Calculated properties

1. L12 Fe3Ga, +1.5% uniaxial deformation along [001]: LDA calculated band gap Eg 0.00 eV
2. PtPdFe2 (#12): MACE-MPA-0 (machine-learned potential) (remark: without LO-TO splitting) highest optical phonon frequency at Γ 217 cm⁻¹